| Crystal | System | Functional | Remark | ¹⁷O quadrupole coupling C_Q (eQV_zz/h) [MHz] |
|---|---|---|---|---|
| am-Ga₂O₃ | O atom (bonded to 3 Ga; 2.26 Å from the defect) at an O vacancy (charge +2; the missing O was bonded to 4 Ga; nearest metals Ga at 1.9 Å, Ga at 2.1 Å, Ga at 2.4 Å, Ga at 2.6 Å and Ga at 3.1 Å) | LAK on r2SCAN geometries | such values missed their lab check; a learned potential made the glass | 2.74 |